DFT results

Formula	System	Method	Remark	Reactive adsorption energy from the gas (negative if exothermic) [eV]
HBr adsorption complex on clean Cu(111)	coverage 1.14 per nm², reacted: split into Br (on Cu) and H (on Cu), 1 Br-H bond opened	vdW-DF2	the same calculation in r2SCAN+rVV10 missed its lab check; other products may be lower	-1.13
hexafluoroacetylacetone (enol) adsorbed on fluorinated monoclinic HfO2(001), with 7.6 bridging F per nm²	coverage 0.95 per nm², reacted: split into C5HO2F6 (on Hf) and H (on O), 1 O-H bond opened	r2SCAN+rVV10	not checked against measurements; one of several forms of this termination; the surface is metastable, as it has a lower form; other products may be lower	-1.77
RuO4 adsorbed on clean Si(100)-(2×2), primitive cell, buckled dimers	coverage 0.85 per nm², reacted: 4 of its O on 1 Si, inserted into a surface bond, and in the surface 1 Si-Si bond opened	RPBE-D3//r2SCAN+rVV10	the same calculation in r2SCAN+rVV10 missed its lab check	-6.39
atomic O on the β-Si3N4(10-10) surface carrying 4.5 NH2 and 4.5 NH per nm²	coverage 0.76 per nm², reacted: NOH2 (with NH2 from the surface, on Si)	RPBE-D3//r2SCAN+rVV10	not checked against measurements; other products may be lower	-3.35
MeOH adsorbed on bare TiN(111), ending in Ti	coverage 1.08 per nm², reacted: split into CH3 (on Ti) and OH (on Ti), 1 C-O bond opened	r2SCAN+rVV10	this method missed its lab check; the slab's magnetism is unchecked; the slab's magnetism is probably much exaggerated; other products may be lower	-4.92
HfCp(NMe2)3 adsorbed on Ge(100)-(2×1), with one Cl on each dimer atom	coverage 0.78 per nm², reacted: split into HfC9H17N2Cl (with Cl from the surface, unbound) and C2H6N (on Ge), 1 Hf-N bond opened	rev-vdW-DF2//r2SCAN+rVV10	not checked against measurements; other products may be lower	-1.30
SiCl4 adsorbate on a bare (001)-oriented slab of β-Mo2N-structured tetragonal W2N	coverage 0.68 per nm², reacted: split into Si (on W) and 4 × Cl (on W), 4 Si-Cl bonds opened	rev-vdW-DF2	the same calculation in r2SCAN+rVV10 missed its lab check; the surface is metastable, as it has a lower form; other products may be lower	-5.84
SiF4 on a (2×1)-O overlayer at threefold hollows on Mo(110), θ_O = 1/2 ML	coverage 0.89 per nm², reacted: split into SiF3 (on O) and F (on Mo), 1 Si-F bond opened	r2SCAN+rVV10	not checked against measurements; other products may be lower	-0.84
Ta(NMe2)5 adsorbed on bare AlN(10-10)	coverage 0.59 per nm², reacted: split into TaC8H24N4 (on Al and N) and C2H6N (on Al), 1 Ta-N bond opened	rev-vdW-DF2//r2SCAN+rVV10	not checked against measurements; other products may be lower	-4.64
SiH4/GaN(10-10) adsorption system with a bare substrate	coverage 1.01 per nm², reacted: split into SiH3 (on N) and H (on Ga), 1 Si-H bond opened	rev-vdW-DF2//r2SCAN+rVV10	not checked against measurements; other products may be lower	-2.29
adsorption structure of SiH4 on bare, non-hydroxylated m-ZrO2(-111)	coverage 0.75 per nm², reacted: split into SiH3 (on O) and H (on Zr), 1 Si-H bond opened	ωB97M-V//r2SCAN+rVV10	not checked against measurements; other products may be lower	-0.95
GeCl4 adsorption complex on clean Co(0001)	coverage 1.19 per nm², reacted: split into Ge (on Co) and 4 × Cl (on Co), 4 Ge-Cl bonds opened	rev-vdW-DF2	the same calculation in r2SCAN+rVV10 missed its lab check	-4.97
dicobalt hexacarbonyl tert-butylacetylene adsorbed on bare Ir(111)	coverage 0.63 per nm², reacted: split into Co2C10H9O4 (on Ir), 2 × CO (on Ir) and H (on Ir), 1 C-H and 2 Co-C bonds opened	r2SCAN+rVV10	this method missed its lab check; other products may be lower	-6.90
EtSH adsorbed on bare wurtzite ZnO(10-10)	coverage 0.75 per nm², reacted: split into C2H5S (on Zn) and H (on O), 1 S-H bond opened	r2SCAN+rVV10	not checked against measurements; other products may be lower	-1.74
ZrCp(NMe2)3 adsorbed on bare α-Al2O3(0001)	coverage 0.73 per nm², reacted: split into ZrC6H18N3 (on Al and O) and C5H5 (on Al), 5 Zr-C bonds opened	RPBE-D3//r2SCAN+rVV10	not checked against measurements; other products may be lower	-5.25
Hf(OEt)4 adsorbed on α-cristobalite SiO2(101) with 4.9 single silanols per nm²	coverage 0.61 per nm², reacted: HfC8H21O4 (with H from the surface, on O)	HSE06-D3//r2SCAN+rVV10	the same calculation in r2SCAN+rVV10 missed its lab check; counts from the monomer, though the vapour can be largely dimers; other products may be lower	-2.16
NF3/RuAl(110) adsorption system with a bare substrate	coverage 1.00 per nm², reacted: split into N (on Al and Ru) and 3 × F (on Al and Ru), 3 F-N bonds opened	vdW-DF2	the same calculation in r2SCAN+rVV10 missed its lab check; other products may be lower	-10.36
NF3 adsorbed on bare Si0.5Ge0.5(100), with buckled dimers (p(2×2))	coverage 0.82 per nm², reacted: split into NF (on Ge and Si), F (on Si) and F (on Ge), 2 F-N bonds opened	RPBE-D3//r2SCAN+rVV10	the same calculation in r2SCAN+rVV10 missed its lab check; one random arrangement of the alloy; other products may be lower	-6.79
H2S adsorbed on bare Ta(110)	coverage 0.81 per nm², reacted: split into S (on Ta) and 2 × H (on Ta), 2 S-H bonds opened	r2SCAN+rVV10	this method missed its lab check; other products may be lower	-6.14
1,3-dimethylimidazol-2-ylidene adsorbed on 4H-SiC(0001), with one OH on each top Si atom	coverage 1.02 per nm², reacted: C5H9N2 (with H from the surface, unbound)	rev-vdW-DF2//r2SCAN+rVV10	not checked against measurements; an idealized termination; other products may be lower	-0.95
Hf(NMe2)4 adsorbed on hydroxylated anatase TiO2(001), with 4.7 terminal OH per nm²	coverage 0.78 per nm², reacted: HfC8H25N4 (with H from the surface, on O and Ti)	r2SCAN+rVV10	not checked against measurements; the real surface's reconstruction is left out; other products may be lower	-2.61
Mo(C6H6)2/Cu2O(111) adsorption system with a bare substrate	coverage 0.81 per nm², reacted: split into MoC6H6O (with O from the surface, on O) and C6H6 (on Cu), 6 Mo-C bonds opened	r2SCAN+rVV10	not checked against measurements; other products may be lower	-2.91
Si(nPr)Cl3 adsorbed on W(110), with half a layer of O in threefold hollows (2×1)	coverage 0.88 per nm², reacted: split into SiC3H7Cl2 (on O) and Cl (on W), 1 Si-Cl bond opened	r2SCAN+rVV10	not checked against measurements; other products may be lower	-1.91
HCl on Pt(111) bearing a (2×2) quarter layer of O at fcc sites	coverage 0.94 per nm², reacted: split into Cl (on Pt) and H (on O), 1 Cl-H bond opened	rev-vdW-DF2	not checked against measurements; other products may be lower	-0.88
HCl adsorbed on bare TiC(100)	coverage 0.82 per nm², reacted: split into Cl (on Ti) and H (on C), 1 Cl-H bond opened	rev-vdW-DF2	the same calculation in r2SCAN+rVV10 missed its lab check	-1.47
InMe3 adsorbed on bare C54-TiSi2(001)	coverage 0.64 per nm², reacted: split into InC2H6 (on Si and Ti) and CH3 (on Si), 1 In-C bond opened	r2SCAN+rVV10	not checked against measurements; the thin slab distorts; the surface is metastable, as it has a lower form; other products may be lower	-2.43
AlMe2(OiPr) adsorbed on bare NiSi(010), in the setting Pnma, whose b is the shortest axis	coverage 0.44 per nm², reacted: split into AlC4H10O (on Ni and Si) and CH3 (on Si), 1 Al-C bond opened	rev-vdW-DF2	not checked against measurements; the thin slab distorts; counts from the monomer, though the vapour can be largely dimers; the surface is metastable, as it has a lower form; other products may be lower	-3.19
WCl6 on an initially clean (111) surface of CoSi2, topmost layers Si-Co-Si	coverage 0.91 per nm², reacted: split into WCl5 (on Co and Si) and Cl (on Si), 1 W-Cl bond opened	rev-vdW-DF2	not checked against measurements; other products may be lower	-2.53
AsH3 adsorbed on Ru(0001), with a quarter layer of O in hcp hollows (2×2)	coverage 0.99 per nm², reacted: split into As (on Ru) and 3 × H (on Ru), 3 As-H bonds opened	RPBE	not checked against measurements; other products may be lower	-2.06
SiI4/NiAl(110) adsorption system with a bare substrate	coverage 1.08 per nm², reacted: split into Si (on Al and Ni) and 4 × I (on Al and Ni), 4 I-Si bonds opened	rev-vdW-DF2	the same calculation in r2SCAN+rVV10 missed its lab check; other products may be lower	-3.38
substrate-free MoS2 monolayer with sulfur vacancies on 1/16 of its top-face S sites and adsorbed XeF2	coverage 0.72 per nm², reacted: split into Xe (unbound), F (on S) and F (on Mo), 2 Xe-F bonds opened	r2SCAN+rVV10	not checked against measurements; other products may be lower	-3.56
O2 adsorbate on a distorted, bare cubic TaN(100) slab	coverage 0.65 per nm², reacted: split into 2 × O (on Ta), 1 O-O bond opened	vdW-DF2	the same calculation in r2SCAN+rVV10 missed its lab check; the thin slab distorts; the surface is metastable, as it has a lower form; other products may be lower	-8.85